Simulation summary

According to r2SCAN, an O atom (bonded to 3 In and 1 Ga; 2.83 Å from the defect) at an O vacancy holding two H (charge 0; as two H on metals; the missing O was bonded to 3 In and 1 Zn; nearest metals In at 2.0 Å, In at 2.2 Å, In at 2.3 Å, Zn at 3.1 Å and Ga at 3.6 Å) in amorphous InGaZnO_x (In/Ga/Zn molar ratio 2/1/1) (remark: such values missed their lab check; a learned potential made the glass) has a ¹⁷O QCC (C_Q) of -1.84 MHz and an EFG asymmetry parameter η of 0.49.
According to LAK on r2SCAN geometries, an O atom (bonded to 1 In and 2 Ga; 2.57 Å from the defect) at interstitial H (charge -1; as H on metal; nearest metals Zn at 1.7 Å, Ga at 1.9 Å, In at 3.0 Å, In at 3.3 Å and Zn at 3.4 Å) in amorphous InGaZnO4 (remark: such values missed their lab check; a learned potential made the glass; usually not the lowest form at this charge) has a ¹⁷O QCC (C_Q) of 5.31 MHz.
According to r2SCAN with semicore states, an O atom (bonded to 2 In and 2 Zn at 1.97 to 2.22 Å) in amorphous InGaZnO_x (In/Ga/Zn molar ratio 1/1/2) (quenched structure 3, no defects) (remark: such values missed their lab check; a learned potential made the glass) has a ¹⁷O QCC (C_Q) of 2.05 MHz.
According to r2SCAN, an O atom (bonded to 3 In and 1 Ga at 1.91 to 2.36 Å) in amorphous In-Ga mixed oxide with a molar In-to-Ga ratio of 3:1 (quenched structure 1, no defects) (remark: such values missed their lab check; a learned potential made the glass) has a ¹⁷O QCC (C_Q) of 3.60 MHz and an EFG asymmetry parameter η of 0.58.